| formula | symmetry | case | functional | remark | transition level above the valence band top at a hydrostatic volume change of -1.5% (+1/0) [eV] | transition level above the valence band top at a hydrostatic volume change of +1.5% (+1/0) [eV] | transition level above the valence band top at -2% biaxial strain in the (001) plane (+1/0) [eV] | transition level above the valence band top at +2% biaxial strain in the (001) plane (+1/0) [eV] | transition level above the valence band top at -1% strain under uniaxial stress along [100] in the most favourable orientation (+1/0) [eV] | transition level above the valence band top at +1% strain under uniaxial stress along [100] in the most favourable orientation (+1/0) [eV] |
|---|---|---|---|---|---|---|---|---|---|---|
| wurtzite aluminium nitride | P63mc, #186 | complex formed by C replacing N and Si replacing Al, in its lowest form at each charge | DFT-HSE06 | not checked against measurements | 0.930 | 0.943 | 0.989 | 0.863 | 0.949 | 0.922 |